Simulation summary

vdW-DF gives NbWSe3Te [P3m1] a density of states within about 0.2 eV of the Fermi level of 0.526 states/eV per atom.